Ho2NiB4O10 (P21/c) by HSE06 hybrid DFT (remark: 4f levels left out) -> theoretical band gap Eg 5.26 eV
monoclinic Tl2PuSnTe4 (P2/m) by HSE06 hybrid DFT -> theoretical band gap Eg 0.00 eV